{"compound": "hexagonal NbZrCAs", "space_group": "#186", "method": "r2SCAN-L", "remark": "doubtful: it includes the strain energy of another functional's geometry", "configurational energy relative to the ordered P3̄m1 structure containing 10% unlike pairs [meV/atom]": 0.749}
{"compound": "AuAlTeSe", "space_group": "P4mm", "system": "at 4 GPa", "method": "rVV10", "mean density of states in a window of roughly ±0.2 eV centred on EF [states/eV per atom]": 0.239}
{"compound": "orthorhombic SnPb₃SeTe₂S", "space_group": "#25", "system": "biaxially strained by +0.8% in the (001) plane", "method": "HSE06", "first-shell Se bond distance (max.) [Å]": 3.183, "(001) out-of-plane strain [%]": -0.690}
{"compound": "triclinic Al₃Sc₂SiGe", "space_group": "#2", "system": "biaxially strained by +3% in the (001) plane", "method": "PET-OMat-S (machine-learned potential)", "volume per atom [Å³/atom]": 18.3}
{"compound": "orthorhombic C₁₄H₈ClNO₂", "space_group": "#19", "system": "pressure: 4.5 GPa", "method": "DSH", "calculated lowest direct band-gap energy E_dir [eV]": 3.443}
{"compound": "monoclinic IrAg₂SrF₈", "space_group": "#10", "method": "LDA", "remark": "doubtful: the smearing may have much effect on the result", "total magnetic moment per atom [μB per atom]": 0.00}
{"compound": "orthorhombic GaNb₃N", "space_group": "#63", "system": "biaxially strained by -1.6% in the (001) plane", "method": "HSE06", "volume per atom [Å³/atom]": 14.0}
{"compound": "monoclinic Al₃Te₄", "space_group": "#12", "system": "constrained to the Sc₃Te₄ lattice", "method": "r²SCAN", "mean density of states in a window of roughly ±0.2 eV centred on EF [states/eV per atom]": 0.201}
{"compound": "InN (indium(III) nitride)", "method": "LDA", "lowest ω_opt(Γ) (< 0 if imaginary) [cm-1]": 84.98}
{"compound": "orthorhombic AgTa₃", "space_group": "#65", "system": "pressure: 8 GPa", "method": "HSE06", "volume per atom [Å³/atom]": 17.1}
{"compound": "monoclinic P₂WO₆", "space_group": "#12", "method": "HSE06", "calculated lowest direct band-gap energy E_dir [eV]": 3.122}
{"compound": "V3MnO8", "space_group": "Cm", "method": "HSE06", "remark": "doubtful: it includes the strain energy of another functional's geometry", "E_f [eV per atom]": -2.37}
{"compound": "corundum-type Ta₂Mg₄O₉", "system": "biaxially strained by +1.5% in the (0001) plane", "method": "GGA-PBEsol", "elastic strain energy [meV/atom]": 4.831, "direction-averaged in-plane stress σip (positive for tension) [GPa]": 5.018}
{"compound": "Cd3Zn4S5Se2", "space_group": "R3m", "system": "on the lattice of Mg3Zn4S5Se2", "method": "r²SCAN", "mean nearest-neighbour distance [Å]": 2.373, "average distance from the Cd site to its 4 nearest neighbors [Å]": 2.521}
{"compound": "tetragonal Mg₃Zr₂Hf", "space_group": "#139", "system": "-3% biaxial strain parallel to (110), zero out-of-plane strain", "method": "r²SCAN", "mean nearest-neighbour distance [Å]": 2.963, "d_min(Mg–first shell) [Å]": 2.959, "first-shell Mg bond distance (max.) [Å]": 2.980}
{"compound": "trigonal Bi₂Pb₂S₅", "space_group": "#164", "system": "P3̄m1 ordering, 0% unlike pairs", "method": "SOGGA", "mean density of states in a window of roughly ±0.4 eV centred on EF [states/eV per atom]": 0.442}
{"compound": "W2MoS2Se2Te2", "space_group": "P3m1", "system": "-3% biaxial strain in the (0001) plane", "method": "HSE06+D3(BJ)", "calculated energy band gap [eV]": 0.26}
{"compound": "rhombohedral Pb₃MgS₃Se", "space_group": "#160", "system": "biaxially strained by +4.5% in the (0001) plane", "method": "BLYP", "elastic strain energy [meV/atom]": 25.74, "direction-averaged in-plane stress σip (positive for tension) [GPa]": 3.176}
{"compound": "orthorhombic Ni₂Co₃Mn₃", "space_group": "#71", "system": "+3% biaxial strain parallel to (100), zero out-of-plane strain", "method": "HSE06", "total magnetic moment per atom [μB per atom]": 2.16}
{"compound": "trigonal W₃TaSSe₇", "space_group": "#156", "method": "r2SCAN+D3(BJ)", "unit-cell parameter a [Å]": 3.320, "lattice parameter c [Å]": 25.85, "calculated density [g/cm³]": 8.864, "mean nearest-neighbour distance [Å]": 2.525}
{"compound": "trigonal BeCd₇S₆Se₂", "space_group": "#156", "system": "+2% biaxial strain parallel to (112̄0), zero out-of-plane strain", "method": "r²SCAN", "remark": "doubtful: two programs disagree under PBEsol", "elastic strain energy [meV/atom]": 7.390}
{"compound": "tetragonal RuRh₆Cr", "space_group": "#123", "method": "PBEsol+DMFT", "largest persistent d-electron local moment in the paramagnet [μ_B]": 1.820, "largest equal-time local magnetic moment of any d shell [μ_B]": 2.712, "quasi-particle mass in units of the bare band mass": 1.903}
{"compound": "cubic AlCr₄Mo", "space_group": "#216", "method": "HSE06", "mean density of states in a window of roughly ±0.2 eV centred on EF [states/eV per atom]": 0.394}
{"compound": "BaV4O9", "space_group": "Pmmn", "method": "r²SCAN", "mean density of states in a window of roughly ±0.4 eV centred on EF [states/eV per atom]": 0.295, "spin polarization ratio near the Fermi energy [%]": 99.90, "maximum site-projected spin moment [μ_B]": 1.185}